DFT results

amorphous 56.1SiO₂·22.3Al₂O₃·14.4B₂O₃·7.2Na₂O was studied in r2SCAN with HSE06's shift (remark: a learned potential made the glass), where its calculated Tauc optical gap equals 6.69 eV and its n at 633 nm equals 1.490. Within r²SCAN, a-Si₆Sb₃₁Te₆Se₅₇ (remark: a learned potential made the glass) is found to have a static dielectric constant ε_0 of 21.4. a-As₃₃Sb₃₂Te₃₅ was studied in r2SCAN with HSE06's shift (remark: a learned potential made the glass; this method failed a lab check: Tauc gap, between like materials), where its calculated Tauc optical gap equals 0.540 eV. amorphous 38.7SiO₂·26.5SrO·24.3TiO₂·10.5Al₂O₃ was studied in r2SCAN with HSE06's shift (remark: a learned potential made the glass), where its calculated Tauc optical gap equals 4.60 eV and its n at 633 nm equals 1.734. Within r²SCAN, amorphous Al70Ta21Si9 oxide (remark: a learned potential made the glass) is found to have a formation energy E_f of -3.061 eV atom⁻¹. a-(HfO₂)₀.₈₃(ZrO₂)₀.₁₇ was studied in r²SCAN (remark: a learned potential made the glass), where its static dielectric constant ε_0 equals 19.5. amorphous 57.5PbO·25Ga₂O₃·17.5TeO₂ was studied in r2SCAN+rVV10 (remark: a learned potential made the glass), where its gravimetric density equals 6.799 g/cm³, its Young's modulus of elasticity equals 40.6 GPa, its average cation coordination equals 4.35, its bond length averaged over all bonds equals 2.151 Å and its ΔE_f equals -1.54 eV atom⁻¹. Within r2SCAN+rVV10, amorphous Zr50Nb35Ti15 oxide (remark: a learned potential made the glass) is found to have a gravimetric density of 5.033 g/cm³, a Young's modulus of elasticity of 115 GPa, an average cation coordination of 6.20, a bond length averaged over all bonds of 2.061 Å and a ΔE_f of -3.30 eV atom⁻¹. Co₈₀Zr₁₅P₅ amorphous alloy was studied in r²SCAN (remark: a learned potential made the glass), where its gravimetric density equals 8.256 g/cm³, its average coordination number equals 12.3, its bond length averaged over all bonds equals 2.605 Å and its ΔE_f equals -0.0894 eV atom⁻¹. amorphous Ga50In27Sn23 oxide was studied in r2SCAN with HSE06's shift (remark: a learned potential made the glass), where its n at 633 nm equals 2.013. a-Ge₂₉Si₁₉Te₅₂ was studied in r2SCAN with HSE06's shift (remark: a learned potential made the glass; this method failed a lab check: Tauc gap, between like materials), where its calculated Tauc optical gap equals 0.602 eV. amorphous 38.9In₂O₃·36.1MgO·25SiO₂ was studied in r2SCAN with HSE06's shift (remark: a learned potential made the glass), where its n at 633 nm equals 1.890. Within r2SCAN with HSE06's shift, a-(Y₂O₃)₀.₉(Al₂O₃)₀.₁ (remark: a learned potential made the glass) is found to have a calculated Tauc optical gap of 5.24 eV and a n at 633 nm of 1.952. a-Ge₂₇As₁₉Te₅₄ was studied in r²SCAN (remark: a learned potential made the glass), where its static dielectric constant ε_0 equals 22.4. Within a learned potential, a-As₅₀.₅Se₄₉.₅ is found to have a specific mass of 4.298 g/cm³, a total atomic number density of 33.65 atoms/nm³ and an average coordination number of 2.514. Within r2SCAN with HSE06's shift, amorphous Ge30Te49Se21 (remark: a learned potential made the glass) is found to have a n at 1550 nm of 3.757. a-Si₃₅B₄₉H₁₆ (at.%, 2.037 g/cc) was studied in r²SCAN (remark: a learned potential made the glass), where its static dielectric constant ε_0 equals 13.2. Within r2SCAN with HSE06's shift, a-Zr₀.₇₃Y₀.₂₇O₁.₆₅N₀.₁₄₃ (remark: a learned potential made the glass) is found to have a calculated Tauc optical gap of 4.15 eV and a n at 633 nm of 2.175. Within r²SCAN, a-Si₄₄N₂₅H₃₁ (at.%, 2.262 g/cc) (remark: a learned potential made the glass) is found to have a static dielectric constant ε_0 of 9.13. Within r2SCAN+rVV10, a-Si₀.₄₂Al₀.₂₃Zr₀.₂₃B₀.₁₂O₀.₈₃₈N₀.₆₅₈ (remark: a learned potential made the glass) is found to have a gravimetric density of 3.516 g/cm³, a Young's modulus of elasticity of 141 GPa, an average cation coordination of 4.42, a bond length averaged over all bonds of 1.859 Å and a ΔE_f of -2.23 eV atom⁻¹. amorphous 43.4SnO₂·20.5Al₂O₃·30.1ZnO·6SiO₂ was studied in r2SCAN+rVV10 (remark: a learned potential made the glass), where its gravimetric density equals 5.069 g/cm³, its Young's modulus of elasticity equals 122 GPa, its average cation coordination equals 4.94, its bond length averaged over all bonds equals 1.950 Å and its ΔE_f equals -2.26 eV atom⁻¹. Within r2SCAN+rVV10, amorphous 51.5In₂O₃·36.4SnO₂·12.1ZrO₂ (remark: a learned potential made the glass) is found to have a gravimetric density of 6.653 g/cm³, a Young's modulus of elasticity of 112 GPa, an average cation coordination of 5.77, a bond length averaged over all bonds of 2.133 Å and a ΔE_f of -1.94 eV atom⁻¹. a-Si₀.₆₅Ca₀.₃₅O₀.₄₃₆N₀.₈₀₉ was studied in r²SCAN (remark: a learned potential made the glass), where its static dielectric constant ε_0 equals 9.90. Within r2SCAN+rVV10, amorphous 60.1TiO₂·15.3La₂O₃·17.2ZrO₂·7.4Nb₂O₅ (remark: a learned potential made the glass) is found to have a gravimetric density of 4.947 g/cm³, a Young's modulus of elasticity of 98.1 GPa, an average cation coordination of 6.25, a bond length averaged over all bonds of 2.152 Å and a ΔE_f of -3.45 eV atom⁻¹. Within r2SCAN with HSE06's shift, amorphous In66Ga12Zn12Sn10 oxide (remark: a learned potential made the glass) is found to have a n at 633 nm of 2.113. Within r2SCAN+rVV10, amorphous Sb20Ge17Se57Te6 (remark: a learned potential made the glass) is found to have a gravimetric density of 4.785 g/cm³, a Young's modulus of elasticity of 17.9 GPa, an average coordination number of 2.59, a bond length averaged over all bonds of 2.526 Å and a ΔE_f of -0.183 eV atom⁻¹. amorphous Sn50Hf28Ga22 oxide was studied in r2SCAN+rVV10 (remark: a learned potential made the glass), where its gravimetric density equals 7.191 g/cm³, its Young's modulus of elasticity equals 139 GPa, its average cation coordination equals 5.85, its bond length averaged over all bonds equals 2.057 Å and its ΔE_f equals -2.36 eV atom⁻¹. Within r²SCAN, amorphous Si74Y26 oxide (remark: a learned potential made the glass) is found to have a calculated E_gap (incl. tail states) of 4.78 eV. amorphous 71HfO₂·19.7MgO·9.3Ta₂O₅ was studied in r²SCAN (remark: a learned potential made the glass), where its static dielectric constant ε_0 equals 18.0. Within r2SCAN+rVV10, amorphous 52.2SnO₂·21.7GeO₂·8.7In₂O₃·17.4ZnO (remark: a learned potential made the glass) is found to have a gravimetric density of 6.168 g/cm³, a Young's modulus of elasticity of 121 GPa, an average cation coordination of 5.47, a bond length averaged over all bonds of 2.033 Å and a ΔE_f of -1.74 eV atom⁻¹. Within r2SCAN with HSE06's shift, amorphous Si67P23Al10 oxide (remark: a learned potential made the glass) is found to have a calculated Tauc optical gap of 7.73 eV and a n at 633 nm of 1.483. amorphous Zn56Sn24Ga20 oxide was studied in r2SCAN+rVV10 (remark: a learned potential made the glass), where its gravimetric density equals 5.809 g/cm³, its Young's modulus of elasticity equals 107 GPa, its average cation coordination equals 4.72, its bond length averaged over all bonds equals 1.994 Å and its ΔE_f equals -1.71 eV atom⁻¹.